{"formula": "TiRhAu", "sg": "No. 44", "xc": "DFT-r2SCAN", "closest Ti–Rh contact distance [angstrom]": 2.58, "closest Rh–Au contact distance [angstrom]": 2.78}
{"formula": "BaGeTe2", "sg": "No. 15", "xc": "r2SCAN+rVV10", "density-of-states mass of conduction electrons [m₀]": 1.2, "Nc at 300 K [per cm³]": 3.2e+19, "energy separation between the two lowest conduction bands [eV]": 0.00, "effective hole mass [m₀]": 0.46, "m*_DOS,h [m₀]": 1.7, "effective density of states in the valence band at 300 K [per cm³]": 5.5e+19}
{"formula": "Ni3VSb2(PO4)6", "sg": "No. 146", "xc": "r2SCAN+U", "EFG tensor eigenvalue Vzz for V [×10²¹ V/m²]": -0.128, "vanadium electric field gradient (EFG) asymmetry parameter": 0.00, "absolute value of eQV_zz/h at the vanadium nucleus [MHz]": 0.161, "highest NQR transition frequency for V [MHz]": 0.034}
{"formula": "FrVBr3", "sg": "No. 194", "xc": "r2SCAN+U+rVV10", "compression modulus [GPa]": 19}
{"formula": "XeF2", "sg": "No. 139", "xc": "r2SCAN with spin–orbit coupling", "SOC-induced valence-band spin splitting [meV]": 0.00, "k-linear spin-splitting coefficient of the valence band [eV Å]": 0.00, "conduction-band spin splitting [meV]": 0.00, "CB spin-splitting coefficient α [eV Å]": 0.00}
{"formula": "Ba2Au6GeSb", "sg": "C2/m", "xc": "DFT-r2SCAN", "mean Bader charge on barium atoms [e]": 1.41, "mean Bader charge on gold atoms [e]": -0.54, "mean Bader charge on germanium atoms [e]": 0.31, "mean Bader charge on antimony atoms [e]": 0.11}
{"formula": "YbAg2", "sg": "No. 139", "xc": "DFT-r2SCAN", "volume-specific absorption cross-section σ_abs/V of a small sphere in H₂O (400–700 nm) [μm²/μm³]": 30, "volume-specific absorption cross-section σ_abs/V of a small sphere in H₂O (700–1350 nm) [μm²/μm³]": 5.5}
{"formula": "Ni2Cu3Zn3", "sg": "No. 47", "xc": "DFT-r2SCAN", "mean Bader charge on nickel atoms [e]": -0.19, "mean Bader charge on copper atoms [e]": -0.08, "mean Bader charge on zinc atoms [e]": 0.21}
{"formula": "Ta3Mo2Ir", "sg": "No. 65", "xc": "DFT-r2SCAN", "electronic density of states N(EF) with SO coupling [per eV per atom]": 0.35}
{"formula": "TiMnAs", "sg": "No. 62", "xc": "DFT-r2SCAN", "elastic tensor component C44 [GPa]": 89.6, "elastic tensor component C55 [GPa]": 75.1, "elastic tensor component C66 [GPa]": 118}
{"formula": "stannite Cu2HgSiTe4", "xc": "r2SCAN+rVV10", "centroid of the occupied Te 5s PDOS (E_VBM = 0) [eV]": -11.85, "electron occupation of the 5p subshell per tellurium atom": 4.5, "centroid of the occupied Te 5p PDOS (E_VBM = 0) [eV]": -3.36}
{"formula": "VCo8", "sg": "No. 139", "xc": "DFT-r2SCAN", "interband imaginary permittivity ε″ at 0.5 eV": 77, "interband imaginary permittivity ε″ at 0.75 eV": 64, "interband imaginary permittivity ε″ at 1 eV": 51, "interband imaginary permittivity ε″ at 1.25 eV": 45, "interband imaginary permittivity ε″ at 1.5 eV": 39, "interband imaginary permittivity ε″ at 2 eV": 25}
{"formula": "MgPt3(SO4)6", "sg": "No. 146", "xc": "r2SCAN shifted to the HSE06 gap", "n(0)": 1.97, "electronic dielectric constant": 3.89, "refractive index n (λ = 589 nm)": 2.27, "long-wavelength birefringence": 0.014, "birefringence at 589 nm": 0.066, "E_onset (direct absorption, α = 1/μm) [eV]": 2.17}
{"formula": "BaInVF6", "sg": "No. 156", "xc": "r2SCAN+U", "energy above the ground-state hull [meV/atom]": 49, "crystallographic density Dx [g/cm^3]": 5.11}
{"formula": "ordered Cd0.75Zn0.25Cl2", "sg": "No. 166", "xc": "r2SCAN+rVV10 shifted to the HSE06 gap", "n(0)": 1.85, "electronic dielectric constant": 3.43, "refractive index n (λ = 589 nm)": 1.88, "long-wavelength birefringence": 0.044, "birefringence at 589 nm": 0.047, "Abbe number": 39}
{"formula": "C12H8ClN3OS", "sg": "No. 2", "xc": "r2SCAN+rVV10", "closest H–N contact distance [angstrom]": 1.03, "closest C–H contact distance [angstrom]": 1.08, "closest C–N contact distance [angstrom]": 1.31, "C–C nearest-neighbor distance [angstrom]": 1.36, "closest C–O contact distance [angstrom]": 1.36, "closest C–S contact distance [angstrom]": 1.67}